Formula & Space group & System & Functional & Remark & Result \\
\hline
WMoS3Se & - & sheet, -1% uniaxial strain in its plane, at right angles to a shortest lattice vector & GFN1-xTB (tight binding) & doubtful & hole effective mass m$_h$* harmonically averaged over directions 0.845 m_e \\
rhombohedral aluminum carbide & - & - & r2SCAN & - & hole effective mass m$_h$* harmonically averaged over directions 0.751 m_e \\
Ga1 Ge1 K1 O4 & I-4 & -1% [110] uniaxial strain & PBEsol & doubtful & hole effective mass m$_h$* harmonically averaged over directions 4.037 m_e \\
beta-aluminum titanate & Cmcm & +1.2% (001) biaxial strain & r2SCAN & - & hole effective mass m$_h$* harmonically averaged over directions 1.016 m_e; strain energy 3.403 meV/atom; direction-averaged in-plane stress σ$_{ip}$ (positive for tension) 4.698 GPa \\
Ag2 Li1 Se4 Ta1 & I-4 & under uniaxial strain of -4.5% in the [100] direction, other dimensions fixed & r2SCAN & doubtful & hole effective mass m$_h$* harmonically averaged over directions 0.876 m_e \\
F1 Sc1 Se1 & Pmmn & - & TASK & doubtful & hole effective mass m$_h$* harmonically averaged over directions 0.516 m_e \\
Ge2 O4 Pt1 & P2$_1$/c & - & rev-vdW-DF2 & doubtful: the gap is so narrow that the bands may be inverted & hole effective mass m$_h$* harmonically averaged over directions 1.050 m_e \\
Cs2 Si1 Zn1 & Cmcm & (001) biaxial strain, ε$_∥$ = -3%, ε$_⊥$ = 0 & LDA & - & hole effective mass m$_h$* harmonically averaged over directions 0.538 m_e \\
CdSc2SiO6 & R3 & - & r2SCAN & doubtful & hole effective mass m$_h$* harmonically averaged over directions 3.498 m_e \\
C7H6FN3O4S2 & P1 & - & rVV10 & doubtful & hole effective mass m$_h$* harmonically averaged over directions 5.687 m_e \\
Na2ZnSiSe4 & I-4 & at 2 GPa & MS2 & - & hole effective mass m$_h$* harmonically averaged over directions 0.577 m_e \\
C$_2$H$_7$N$_3$S$_2$ & P-1 & 2 GPa & SOGGA & doubtful & hole effective mass m$_h$* harmonically averaged over directions 3.517 m_e \\